Computed values

With HSE06, we obtain for a (101̄0)-oriented rhombohedral MgPb₃S₄ surface (space group R3̄m) (5.8 Å film) an ionization energy of 5.16 eV.
Calculations on a (100)-oriented orthorhombic ordered Si₀.₅Ge₀.₂₅Sn₀.₂₅ surface (space group Ama2) (12.1 Å film, hydrogen-capped) with PBEsol yield an ionization energy of 4.41 eV.
Calculations on a (112̄0)-oriented trigonal InAl₂P₂Sb surface (space group P3m1) (8.1 Å film) with HSE12 (remark: doubtful: this k-mesh is coarse for a metal) yield an ionization energy of 5.39 eV.
With HSE06, we obtain for an ultrathin sheet of orthorhombic ordered GeSe₀.₅Te₀.₅ (space group Pmc2₁) (1 layer) an ionization energy of 4.53 eV.
With HSE12s, we obtain for an ultrathin sheet of Ca₂MnI₆ an ionization energy of 7.27 eV.
Calculations on the (010) surface of Zr2NiS4 (space group Cm) (7.3 Å film) with r2SCAN yield an ionization energy of 4.78 eV.
With HSE06, we obtain for the (010) surface of Rb2NaMnO4 (space group P21/m) (5.9 Å film) an ionization energy of 4.78 eV.
With r2SCAN, we obtain for the (100) surface of RbCa2Cl5 (space group Immm) (8.4 Å film) an ionization energy of 6.97 eV.